According to DFT (LDA), trigonal ordered WS0.75Se1.25 (No. 156) (+2% (0001) biaxial strain, out-of-plane dimension fixed) has a CBM effective mass of 0.48 m0.
At the DFT (PBE) level, rhombohedral ordered Sn0.2Si0.8C (No. 160) shows a CBM effective mass of 0.39 m0.
According to DFT (PBEsol), rhombohedral Al2Ga2ScN5 (No. 160) has a CBM effective mass of 0.24 m0.
At the RPBE level, rhombohedral ordered Mg0.5Cd0.5S (No. 160) shows a CBM effective mass of 0.20 m0.
At the DFT (PBE) level, monoclinic SnHfSr2O6 (No. 12) (under 12 GPa pressure) (remark: doubtful) shows a CBM effective mass of 0.53 m0.
At the DFT (r2SCAN) level, rhombohedral Al3Sc4N7 (No. 166) (-4.5% equibiaxial strain in (0001)) shows a CBM effective mass of 0.36 m0.
At the AM05 level, Cd3ZnSeTe3 (R3m) shows a CBM effective mass of 0.07 m0.
At the optB88-vdW level, trigonal ordered In0.5Ga0.5Se (No. 156) (+1.5% equibiaxial strain in (0001)) (remark: doubtful: the gap is so narrow that the bands may be inverted) shows a CBM effective mass of 0.07 m0.
According to DFT (PBEsol), monoclinic AlInCu2O4 (No. 12) (-0.5% equibiaxial strain in (001)) has a CBM effective mass of 0.53 m0.
At the DFT (LDA) level, rhombohedral HfAl2SrO6 (No. 155) shows a CBM effective mass of 0.68 m0.
At the DFT (r2SCAN) level, Li2SnWO6 (P4/m) shows a CBM effective mass of 0.44 m0.
At the SCAN level, hexagonal ScKSiO4 (No. 173) (at the lattice parameters of KAlSiO4) shows a CBM effective mass of 0.59 m0.
According to RPBE, chalcopyrite SnZnP2 (No. 122) has a CBM effective mass of 0.08 m0.
At the DFT (PBEsol) level, Li4Br3Cl (Pm-3m) shows a CBM effective mass of 0.37 m0.
At the PBE+D3(BJ) level, orthorhombic Al2LuLaO6 (No. 51) shows a CBM effective mass of 0.70 m0.
According to LAK, tetragonal Zr2CaPbO6 (No. 123) has a CBM effective mass of 0.71 m0.
At the DFT (PBEsol) level, an isolated sheet of HfS2 shows a CBM effective mass of 0.40 m0.
At the optB88-vdW level, ScTlS2 (P63/mmc) (+5.4% shear strain between [0001] and [1-100]) shows a CBM effective mass of 0.99 m0.
According to GFN1-xTB (tight binding), rhombohedral ordered Ge0.7Si0.3 (No. 160) (remark: doubtful: the gap is so narrow that the bands may be inverted) has a CBM effective mass of 0.32 m0.
According to DFT (PBE), an isolated sheet of GaIn4AlTe3Se3 (+0.75% equibiaxial in-plane strain) has a CBM effective mass of 0.15 m0.
At the DFT (r2SCAN) level, CaGaGeH (P3m1) shows a CBM effective mass of 0.28 m0.
At the r2SCAN+rVV10 level, anhydrite (CaSO4) (-0.5% equibiaxial strain in (100)) shows a CBM effective mass of 0.52 m0.
According to r2SCAN+rVV10, orthorhombic CuPS2 (No. 62) has a CBM effective mass of 0.38 m0.
At the DFT (r2SCAN) level, cubic HfO2 (No. 225) shows a CBM effective mass of 0.85 m0.
According to DFT (PBE), an isolated sheet of TiZrSnS6 has a CBM effective mass of 0.52 m0.
According to DFT (PBEsol), Be3Zn3S4Se2 (Cm) (+1% uniaxial strain along [001]) has a CBM effective mass of 0.21 m0.
According to DFT (PBE), tetragonal ordered Ge0.25Si0.75O2 (No. 81) (+1.6% equibiaxial strain in (001)) has a CBM effective mass of 1.06 m0.
According to DFT (PBEsol), MgNb2O6 (P42/mnm) (-0.5% biaxial strain in the (001) plane) (remark: doubtful: the k-points may have missed a band edge, or a crossing of bands) has a CBM effective mass of 1.19 m0.
According to DFT (PBE), monoclinic PtTiS4 (No. 10) (remark: doubtful: the gap is so narrow that the bands may be inverted) has a CBM effective mass of 0.38 m0.
According to DFT (PBEsol), monoclinic Al5InN6 (No. 8) (-1% [100] uniaxial strain) has a CBM effective mass of 0.29 m0.
At the DFT (PBEsol) level, LiNbO3-type SnZnO3 (No. 161) (-2% [11-20] uniaxial strain) shows a CBM effective mass of 0.19 m0.
At the DFT (r2SCAN) level, monoclinic Mg4CaBaP4 (No. 10) shows a CBM effective mass of 0.39 m0.